Simulation summary

Crystal	Space group	System	Method	Remark	Valence-band conductivity effective mass based on HSE06 bands [m_e]
indium(II) sulfide (InS)	P6₃/mmc, hexagonal	carriers: holes	a thermal average over PBEsol's bands (fitted to HSE06's)	-	0.622
Ag₂SiTe₂Se	Cmc2₁, orthorhombic	-	a thermal average over PBEsol's bands (fitted to HSE06's, with spin-orbit coupling)	-	0.806
ZnCd₂S₃	Imm2, orthorhombic	-	a thermal average over PBEsol's bands (fitted to HSE06's, with spin-orbit coupling)	not converged	0.919
dialuminum tritelluride (Al₂Te₃)	Cc, monoclinic	carriers: holes	a thermal average over PBEsol's bands (fitted to HSE06's, with spin-orbit coupling)	-	0.504
sulvanite Cu3NbS4	P-43m	-	a thermal average over PBEsol's bands (fitted to HSE06's, with spin-orbit coupling)	-	0.985
Al₄C₂SeS	I4̄, tetragonal	-	a thermal average over PBEsol's bands (fitted to HSE06's, with spin-orbit coupling)	-	0.909
gallium monophosphide (GaP)	-	-	a thermal average over PBEsol's bands (fitted to HSE06's, with spin-orbit coupling)	-	0.494